Computed values

compound & case & functional & remark & ⁷¹Ga quadrupole coupling C_Q (eQV_zz/h) [MHz] & asymmetry parameter of the nuclear quadrupole interaction \\
\hline
amorphous InGaZnO4 of low density (5.53 g/cm³) & Ga atom (bonded to 4 O; 3.04 Å from the defect) at an O vacancy (charge +2; the missing O was bonded to 1 Ga and 2 Zn; nearest metals Zn at 2.3 Å, Ga at 2.3 Å, Ga at 3.0 Å, Zn at 3.2 Å and Ga at 3.8 Å) & r²SCAN & such values missed their lab check; a learned potential made the glass; includes a lasting rearrangement of the glass & -12.3 & 0.82 \\